First-principles data

compound; symmetry; functional; energy of formation [eV/atom]; observed
InGaO₃; R3m; r2SCAN; -1.96; -
Sr₅Ge₃H; I4/mcm; r2SCAN; -0.68; -
TaO2F; P-6m2; r2SCAN; -3.23; -
Ga₂(CN₂)₃; R3̄c; r2SCAN; -0.07; -
Ni₈Cd₂Zn₅Al₂; I4/mmm; r2SCAN; -0.30; -
K4TlVMo2O12; P-3; r2SCAN; -2.12; -
V2Mo2O11; P-1; r2SCAN+rVV10; -2.26; -
Hf2Sb; C2/m; r2SCAN; -0.47; -
Sc₃Ti₄WN₈; R3̄m; r2SCAN; -1.81; -
RbCdAs; P2₁3; r2SCAN; -0.48; -
NiRhTaTe₂; Pnma; r2SCAN; -0.43; -
Zr₃₆WAl₁₇C₁₈; P6̄m2; PBEsol; -0.67; -
Li₇Co₈C₃₂O₃₂I; R3m; r2SCAN; -0.80; -
LiCu3; Pm-3m; r2SCAN; 0.00; -
2H-VSe2; P63/mmc; r2SCAN+D4; -0.85; -
K3Sc3PoSe5; P-62m; r2SCAN; -1.75; -
Bi2OTeS; P4/nmm; r2SCAN+D4; -0.63; -
Ca₇SnGe₈F₄₈; R3; r2SCAN; -3.21; -
Cu₂SeS; R3m; r2SCAN; -0.14; -
double perovskite Ba₂MgMoO₆; -; r2SCAN+U; -2.87; -
LiTaTe₂; P6₃/mmc; r2SCAN+rVV10; -0.64; -
BaAc2GeSe2; P-3m1; r2SCAN+rVV10; -1.87; -
Ruddlesden-Popper Ca₄Ti₃O₁₀; -; r2SCAN; -3.42; formation enthalpy -5664.7 kJ/mol (298 K)
CsY₃Ru₈Ge₄Si₂As₂; P4/mmm; r2SCAN; -0.72; -